Computed values

revTPSS gives Rb2Au6SnSi (R3m) (remark: doubtful: it includes the strain energy of another functional's geometry) an energy of mixing from RbAu3Si and RbAu3Sn in the R3m structure of -6.801 meV/atom.